We ran r2SCAN on YPd$_{2}$Al intermetallic (space group #194) and found that its electrical resistivity due to phonon scattering at room temperature in the direction of highest conductivity (r²SCAN plus any spin-orbit coupling correction) is 14.23 μΩ-cm. We ran r2SCAN on SrPdIn$_{2}$ intermetallic (space group #63) (spin-orbit: if heavy) and found that its electrical resistivity due to phonon scattering at room temperature in the direction of highest conductivity (r²SCAN plus any spin-orbit coupling correction) is 16.34 μΩ-cm, its resistivity along the most resistive direction divided by that along the least resistive (r²SCAN, any spin-orbit correction included) is 1.73, its phonon-limited resistivity at 77 K from the Ziman formula (r2SCAN, including any spin-orbit correction) is 4.50 μΩ-cm, its phonon-limited TCR at room temperature (r2SCAN, including any SOC correction) is 0.344 % per K, its electron transport relaxation time τ$_{tr}$ at room temperature (Drude model, r2SCAN, incl. any SOC correction) is 11.9 fs and its ω$_{p}$ (r2SCAN + SOC correction, if any) is 4.39 eV. We ran r2SCAN on Zr3GeN (space group Cmcm) (spin-orbit: if heavy) and found that its electrical resistivity due to phonon scattering at room temperature in the direction of highest conductivity (r²SCAN plus any spin-orbit coupling correction) is 19.95 μΩ-cm, its resistivity along the most resistive direction divided by that along the least resistive (r²SCAN, any spin-orbit correction included) is 4.03, its phonon-limited resistivity at 77 K from the Ziman formula (r2SCAN, including any spin-orbit correction) is 4.18 μΩ-cm, its phonon-limited temperature coefficient of resistivity α (300 K) is 0.393 % per K, its electron transport relaxation time τ$_{tr}$ at room temperature (Drude model, r2SCAN, incl. any SOC correction) is 12.6 fs and its ω$_{p}$ (r2SCAN + SOC correction, if any) is 3.25 eV. When titanium niobium nitride (Ti$_{4}$NbN$_{4}$) (space group #12) (spin-orbit: if heavy) is calculated with r2SCAN, the electrical resistivity due to phonon scattering at room temperature in the direction of highest conductivity (r²SCAN plus any spin-orbit coupling correction) is 45.60 μΩ-cm, the resistivity along the most resistive direction divided by that along the least resistive (r²SCAN, any spin-orbit correction included) is 1.33, the phonon-limited resistivity at 77 K from the Ziman formula (r2SCAN, including any spin-orbit correction) is 6.68 μΩ-cm, the phonon-limited TCR at room temperature (r2SCAN, including any SOC correction) is 0.406 % per K, the electron transport relaxation time τ$_{tr}$ at room temperature (Drude model, r2SCAN, incl. any SOC correction) is 6.1 fs and the ω$_{p}$ (r2SCAN + SOC correction, if any) is 3.94 eV. When Pd8In2As (space group P4/mmm) is calculated with r2SCAN, the electrical resistivity due to phonon scattering at room temperature in the direction of highest conductivity (r²SCAN plus any spin-orbit coupling correction) is 10.51 μΩ-cm. When scandium silicide (Sc$_{5}$Si$_{6}$) (space group #65) is calculated with r2SCAN, the electrical resistivity due to phonon scattering at room temperature in the direction of highest conductivity (r²SCAN plus any spin-orbit coupling correction) is 12.72 μΩ-cm. We ran r2SCAN on V$_{5}$SiC$_{2}$ (space group #71) and found that its electrical resistivity due to phonon scattering at room temperature in the direction of highest conductivity (r²SCAN plus any spin-orbit coupling correction) is 21.35 μΩ-cm. When Ti$_{4}$C$_{3}$N (space group #166) is calculated with r2SCAN, the electrical resistivity due to phonon scattering at room temperature in the direction of highest conductivity (r²SCAN plus any spin-orbit coupling correction) is 11.97 μΩ-cm. We ran r2SCAN on Sc$_{4}$AsS$_{3}$ (space group #65) (spin-orbit: if heavy) and found that its electrical resistivity due to phonon scattering at room temperature in the direction of highest conductivity (r²SCAN plus any spin-orbit coupling correction) is 26.83 μΩ-cm, its resistivity along the most resistive direction divided by that along the least resistive (r²SCAN, any spin-orbit correction included) is 1.03, its phonon-limited resistivity at 77 K from the Ziman formula (r2SCAN, including any spin-orbit correction) is 3.62 μΩ-cm, its phonon-limited TCR at room temperature (r2SCAN, including any SOC correction) is 0.372 % per K, its electron transport relaxation time τ$_{tr}$ at room temperature (Drude model, r2SCAN, incl. any SOC correction) is 6.5 fs and its unscreened plasma frequency ω$_{p}$ from the r²SCAN functional is 5.28 eV. We ran r2SCAN on SrAl3Si (space group I4mm) and found that its electrical resistivity due to phonon scattering at room temperature in the direction of highest conductivity (r²SCAN plus any spin-orbit coupling correction) is 15.76 μΩ-cm. When Sc6SiS5 (space group C2/m) is calculated with r2SCAN, the electrical resistivity due to phonon scattering at room temperature in the direction of highest conductivity (r²SCAN plus any spin-orbit coupling correction) is 21.77 μΩ-cm. When Li$_{3}$Cd$_{2}$In$_{3}$ intermetallic (space group #71) is calculated with r2SCAN, the electrical resistivity due to phonon scattering at room temperature in the direction of highest conductivity (r²SCAN plus any spin-orbit coupling correction) is 9.15 μΩ-cm.